compound	space group	system	functional	remark	result
Sr8Te3Se3	C2/m	-	SOGGA11	-	density of electronic states g(E) within roughly 0.4 eV on either side of the Fermi level 0.304 states/eV per atom
MgVI4	P2/m	sheet, 1 layer	rVV10	-	cleavage energy 0.28 J m⁻²
NbZr₃HfN₅	I4mm, No. 107	-	DFT (PBEsol)	-	single-crystal elastic constant C44 117.8 GPa; Hill-averaged Poisson ratio 0.262; polycrystalline longitudinal elastic wave velocity vl 7.457 km s⁻¹; S-wave velocity of the polycrystalline material 4.238 km s⁻¹; Debye temperature from elastic constants 622.1 K
Cd₂P₃I	C2/c, No. 15	(010) surface plane, film thickness 13.9 Å	BEEF-vdW	-	ionization potential 4.77 eV
ordered In₀.₅Ga₀.₂₅Al₀.₂₅P	Pc, No. 7	neutral vacant P site (Va_{P}) (next to 1 Al, 2 Ga and 1 In), relative to the pure elements, supercell of 32 atoms	MACE-MPA-0 (machine-learned potential)	-	E_form 2.48 eV
Nb₄O₅	P4₂/nmc, No. 137	W on the Nb site (W_{Nb}), 1 in every 16 substituted	r2SCAN+SOC	-	density of electronic states g(E) within roughly 0.4 eV on either side of the Fermi level 0.261 states/eV per atom
Sc₆PAs₅	C2/m, No. 12	-	DFT-LDA	doubtful: it includes the strain energy of another functional's geometry	E_f -1.50 eV/atom
Cu₈Pt₂Rh	C2/m, No. 12	neutral interstitial C (Cᵢ), 33-atom supercell	r2SCAN meta-GGA	-	largest displacement magnitude among host-lattice atoms 0.122 angstrom
InScS₂	P6₃/mmc, No. 194	(11-20) surface plane, film thickness 3.7 Å	AM05	doubtful: it includes the strain energy of another functional's geometry	specific surface energy 0.45 J m⁻²
ordered K₀.₇₅Na₀.₂₅HS	P1, No. 1	-	G0W0+BSE	-	EB of the lowest-lying direct exciton 1.328 eV; energy of the lowest optically active exciton 4.719 eV; strong-absorption onset (α = 10 μm⁻¹) 4.559 eV; 589 nm reflectivity 5.676 %; refractive index at 589 nm 1.625
MnNi2Al4	R-3m	neutral Mn vacancy, 28-atom cell	r2SCAN meta-GGA	-	density of electronic states g(E) within roughly 0.4 eV on either side of the Fermi level 0.320 states/eV per atom; spin polarization near EF 2.36 %; total spin moment per cell 9.054 μB; highest spin magnetic moment among all atomic sites 3.241 μB
Zr₃SSe₃Te₂	P3m1, No. 156	Nb on the Zr site (Nb_{Zr}) (site 3 of 3), 1 in every 12 substituted	rMS-RPBEl	doubtful: it includes the strain energy of another functional's geometry	substitutional energy 2.55 eV
Al4PAsSb2	I-4	neutral Al vacancy, 40-atom cell, from the pure elements	HSE06 hybrid DFT	doubtful: it includes the strain energy of another functional's geometry	E_form 4.12 eV
Nb₄SiC₂	Cmcm, No. 63	In on the Si site (In_{Si}), 1 in every 6 substituted	HSE06 hybrid DFT	-	density of electronic states g(E) within roughly 0.4 eV on either side of the Fermi level 0.313 states/eV per atom
InHfMg₂	P4/mmm, No. 123	Nb on the Hf site (Nb_{Hf}), 1 in every 8 substituted	r2SCAN meta-GGA	-	cell length a 4.312 angstrom; c 4.482 angstrom; average distance from the dopant site to its 12 nearest neighbors 3.051 angstrom; relative change in volume per atom -0.919 %
Ru8GeSi7	P4/mmm	neutral Si vacancy (site 4 of 5), 32-atom cell	HSE06 hybrid DFT	-	density of electronic states g(E) within roughly 0.4 eV on either side of the Fermi level 0.165 states/eV per atom
Al₄CoTi	Amm2, No. 38	neutral Al-on-Co antisite defect (Al_{Co}), relative to the pure elements, supercell of 36 atoms	r2SCAN meta-GGA	-	E_form 0.54 eV
PtGdP	-	(11-20)-oriented film, thickness ~10 Å, La replacing the outermost Gd atoms	r2SCAN meta-GGA	-	net magnetization 1.42 μB per atom
Sn₆Au₂Mn	Immm, No. 71	-	HSE06 hybrid DFT	doubtful: it includes the strain energy of another functional's geometry	E_f -0.02 eV/atom
Pb₃TeSeBr₂	P-1, No. 2	-	GW (G0W0 from r2SCAN)	-	theoretical E_gap 1.58 eV
ordered In₀.₄Ga₀.₆As₀.₂Sb₀.₈	Imm2, No. 44	(010) surface plane, film thickness 8.8 Å	DFT (PBEsol)	-	electron affinity (EA) 4.23 eV
CuKS	P6₃/mmc, No. 194	neutral vacant K site (Va_{K}), relative to the pure elements, supercell of 24 atoms	PET-OMat-S (machine-learned potential)	-	E_form 1.43 eV
Ni₄CoFe₂	I4/mmm, No. 139	(110) surface plane, film thickness 7.0 Å	DFT (PBEsol)	-	net magnetization 1.37 μB per atom
CuCa₂O₃	Immm, No. 71	Mg on the Cu site (Mg_{Cu}), 1 in every 5 substituted	DFT (PBEsol)	-	substitutional energy -2.56 eV